Formula, Symmetry, System, Functional, Remark, Result, measured
In2TeS4, "C2/m, no. 12", -, rVV10, -, mean electron effective mass 0.31 m_e, -
carbon (C), "Fd-3m, no. 227", under biaxial strain of +3% in the (110) plane, r2SCAN meta-GGA, -, static dielectric constant 5.9, "unstrained C (diamond, Fd-3m): static permittivity 5.7 (CVD)"
Ba2MgAu, P4/mmm, -, PET-MAD-S 1.6 (machine-learned potential), -, elastic constant C44 17.29 GPa; Poisson's ratio (Hill average) 0.287; longitudinal speed of sound in a polycrystal 2.613 km/s; transverse speed of sound in a polycrystal 1.429 km/s; elastic Debye temperature 144.0 K, -
gallium vanadate (GaVO4), "Fd-3m, no. 227", -, r²SCAN+D3(BJ)-ATM, -, formation energy -2.21 eV/atom, -
PdRuHf2, "P4/mmm, no. 123", -, DFT-LDA, -, volume 16.7 Å³/atom, -
Sn5SSeTe3, "Cm, no. 8", -, r2SCAN meta-GGA, -, shear modulus (Hill average) 18.61 GPa; Young's modulus (Hill average) 46.41 GPa; Poisson's ratio (Hill average) 0.247; longitudinal speed of sound in a polycrystal 3.048 km/s; transverse speed of sound in a polycrystal 1.768 km/s, -
BaSrTe2, R3m, -, PET-MAD-S 1.6 (machine-learned potential), -, lowest optical phonon at the zone centre (negative if imaginary) 75.00 cm⁻¹; mean lattice thermal conductivity at 300 K 3.429 W/(m K); lattice thermal conductivity across the c axis at 300 K 3.163 W/(m K); lattice thermal conductivity along the c axis at 300 K 3.959 W/(m K); mean lattice thermal conductivity at 300 K with a single isotope of each element 3.492 W/(m K), -
Li2KP, "Pmmn, no. 59", -, r2SCAN meta-GGA, doubtful, hole mass (harmonic mean over directions) 0.574 m_e, -